Calculated properties

Compound & Space group & System & Theory & Remark & Result \\
\hline
yttrium scandium vanadium oxide YScV2O8 & I-4m2 & - & DFT (PBEsol) & - & ε(0) 15.8 \\
intermetallic MoRu4Al3 & P4/mmm & - & vdW-DF-cx & doubtful: it includes the strain energy of another functional's geometry & formation energy -0.53 eV per atom \\
intermetallic ZrRuIrAl & F-43m & - & WC & doubtful: the gap is so narrow that the bands may be crossed or inverted & calculated energy gap 0.09 eV \\
Mg2O7Sb2 & C2/m & - & r2SCAN meta-GGA & - & mass density 4.476 g/cm^3; average nearest-neighbor distance 1.911 Å; cell length a 6.418 Å; lattice parameter b 9.122 Å; lattice parameter c 5.201 Å; ∠(a, c) of the conventional cell 100.0 deg \\
Rb2Li2SSe & P4mm & - & HSE06 hybrid DFT & - & calculated minimum direct band gap 3.580 eV \\
AsBGaN & Amm2 & using the AlBNAs cell parameters & AK13 & - & calculated minimum direct band gap 2.459 eV \\
intermetallic KAg2 & Imma & - & HISS & - & average volume per atom 28.3 A^3/atom \\
rubidium potassium phosphide RbK2P & Fm-3m & - & DFT-LDA & - & average volume per atom 29.2 A^3/atom \\